DFT results

formula & symmetry & system & method & remark & result \\
\hline
Hf5Zn2Ga & #139 & - & PBEsol & doubtful: it relaxed to a cell whose proportions differ from the given one's by over 8% & density of states within about 0.4 eV of the Fermi level 0.781 states/eV per atom \\
K2MnI5 & #107 & - & r²SCAN+rVV10 & - & formation energy -1.3 eV per atom \\
Hf2TiCrC4 & C2/m & (010) surface, 6.3 Å film & HSE12s & - & calculated band gap 0.0 eV \\
Ga2AlAs3 & C2 & - & LDA & without LO-TO splitting & highest zone-center phonon 366 cm⁻¹ \\
CdInPSe & #160 & - & r²SCAN & - & elastic constant C44 20.50 GPa; Poisson's ratio (Hill average) 0.322; longitudinal speed of sound in a polycrystal 4.235 km/s; transverse speed of sound in a polycrystal 2.170 km/s; elastic Debye temperature 241.0 K \\
Rh5Zn & #123 & (101) surface, 5.2 Å film & LDA & doubtful: it includes the strain energy of another functional's geometry & surface energy 2.8 J/m² \\
Pb4CdTe5 & - & film, in (100) orientation,, about 8 Å thick ({322} on the underlying cubic axes), with S for the outermost Te & PBEsol & - & ionization energy 4.6 eV \\
La3SnSb2 & #71 & neutral Sn vacancy defect, 30-atom cell, from the pure elements & HSE06 & doubtful: it includes the strain energy of another functional's geometry & formation energy 0.8 eV \\
BaNiO3 & P63mc & Na substituting for Ni, 1 in 6 & LDA+U & - & net spin moment of the cell 3.001 μB; largest spin moment on one atom 0.228 μB \\
Cd8SeTe7 & R3m & neutral Te vacancy (site 4 of 7), 48-atom cell, from the pure elements & PBEsol & - & formation energy 2.5 eV \\
CsTe & #55 & - & LDA & - & calculated widest gap near the Fermi level 1.011 eV; calculated gap between filled and empty levels 1.011 eV \\
AgTeCl2F4 & #139 & - & PBEsol & doubtful: the cell and its end members may not have kept one structure & energy of mixing from AgTeF6 and AgTeCl6 in the Fm-3m structure -6.208 meV/atom \\
Cs3Cl2Br & P-3m1 & Se substituting for Br, 1 in 4 & r²SCAN & - & lattice constant a 5.013 Å; lattice constant c 12.42 Å; mean distance from the doped site to its 6 nearest neighbours 3.669 Å; change in volume per atom 0.397 % \\
YGa2Sb & #123 & neutral antisite Y on the Sb sublattice, 32-atom cell, from the pure elements & SevenNet-0 (machine-learned potential) & - & formation energy -0.3 eV \\
MoNiAu2 & P4mm & (110) surface, 5.8 Å film & PBEsol & - & surface energy 2.0 J/m² \\
BaPd3Ga4 & P4/mmm & Au substituting for Pd (8-fold site), 16.7% Au & r²SCAN & - & mean distance from the doped site to its 8 nearest neighbours 2.665 Å; change in volume per atom 1.574 % \\
La3Fe2Sn7 & #10 & - & HSE06 & - & density of states within about 0.4 eV of the Fermi level 0.415 states/eV per atom; spin polarisation near the Fermi level -32.96 %; largest spin moment on one atom 2.699 μB \\
K2BC3N3 & #43 & (010) surface, 13.3 Å film & HSE06 & - & calculated band gap 3.2 eV \\
HgZn3Te4 & R3m & Bi substituting for Te (site 4 of 4), 1 in 16 & r²SCAN+D3(BJ) & doubtful: it includes the strain energy of another functional's geometry & substitution energy 1.9 eV \\
ordered Cd0.75Hg0.25Se & #6 & neutral Se vacancy defect (site 3 of 4), 32-atom cell, from the pure elements & r²SCAN & - & formation energy 2.0 eV \\
Fe2Ni3 & #12 & - & PBEsol & - & bulk modulus 215 GPa \\
LaMn2Al2C & #123 & neutral antisite Al on the Mn sublattice, 24-atom cell & HSE06 & doubtful: the result may owe much to the strain of another method's geometry & density of states within about 0.4 eV of the Fermi level 0.305 states/eV per atom; spin polarisation near the Fermi level 1.61 %; net spin moment of the cell 18.02 μB; largest spin moment on one atom 2.988 μB \\
In5AsSb4 & R-3m & (11-20) surface, 6.3 Å film & r²SCAN & - & work function 4.1 eV \\
Ir2Ni & I4/mmm & (001) surface, 5.4 Å film & vdW-DF-C09 & - & work function 5.6 eV \\